Computed values

DFT-LDA run on high-pressure orthorhombic iron tetraphosphide, (110) surface plane, 8.9 Å film finished: electron affinity = 4.97 eV
GGA-PBEsol run on MnTa5 (space group Cmmm, #65) finished: volume = 16.4 Å³/atom
HSE06 hybrid DFT run on Cd6S5Se (space group Pmmm, #47), neutral native Cd interstitial, 24-atom cell, from the pure elements (remark: doubtful: it includes the strain energy of another functional's geometry) finished: formation energy = 2.79 eV
HSE06 hybrid DFT run on Zn2BeTeSe2 (space group Cm, #8) finished: shear modulus (Hill average) = 32.34 GPa, Young's modulus (Hill average) = 82.44 GPa, energy of mixing from BeZn2Te3 and BeZn2Se3 in the P3m1 structure = 17.23 meV/atom, Poisson's ratio (Hill average) = 0.275, longitudinal speed of sound in a polycrystal = 4.500 km/s, transverse speed of sound in a polycrystal = 2.508 km/s
OFR2 run on epsilon-titanium(II) oxide, substitutional Ta impurity at the Ti site (6-fold site), 1 in 18 (remark: doubtful: it includes the strain energy of another functional's geometry) finished: substitution energy = 2.46 eV
HSE06 hybrid DFT run on BaCaPt2Ga2 (space group P-3m1), (11-20) surface, 6.6 Å film finished: computed band gap = 0.00 eV
MACE-MPA-0 (machine-learned potential) run on elemental silicon (space group Ia-3, #206), neutral O interstitial defect, 32-atom cell, from the pure elements finished: formation energy = -2.71 eV
HSE06 hybrid DFT run on Sn2CuPd5 (space group Pbam, #55), neutral Sn-on-Pd antisite (site 2 of 3), 32-atom cell finished: density of states within about 0.4 eV of the Fermi level = 0.326 states/eV per atom
r2SCAN meta-GGA run on Ga2In3N5 (space group I-4m2, #119), substitutional P impurity at the N site (next to 4 Ga), 1 in 25 finished: lattice constant a = 3.404 Å, lattice constant c = 24.39 Å, mean distance from the doped site to its 4 nearest neighbours = 2.261 Å, change in volume per atom = 2.454 %
r2SCAN meta-GGA run on Pb4CdTe5 (space group C2/m) (remark: doubtful) finished: mean electron effective mass = 0.15 m_e
mBEEF run on Ir2Ba2S3O (space group Pm, #6) finished: density of states within about 0.4 eV of the Fermi level = 0.423 states/eV per atom
GGA-PBEsol run on Sc7Ge2Te2 (space group Imm2, #44), (010) surface plane, 20.6 Å film finished: surface energy = 1.55 J/m2
r2SCAN meta-GGA run on Ni2ZrHf3Ge2Si2 (space group Cm, #8) finished: density = 9.847 g/cm³, mean distance to the nearest neighbour = 2.472 Å, lattice constant a = 9.747 Å, lattice constant b = 3.885 Å, lattice constant c = 9.539 Å, β of the conventional cell = 118.0 °
HSEsol run on MgSr2Sb2 (space group Cmc21, #36), (010) surface plane, 8.8 Å film finished: ionization energy = 3.39 eV
HSE06 hybrid DFT run on TiZrGe2Te2 (space group P4mm, #99), substitutional Bi impurity at the Zr site, 1 in 4 finished: computed widest gap near the Fermi level = 0.255 eV, computed gap between filled and empty levels = 0.000 eV
optB86b-vdW run on Sn3Ru2Fe (space group Imma, #74) (remark: doubtful: it includes the strain energy of another functional's geometry) finished: formation energy = -0.07 eV/atom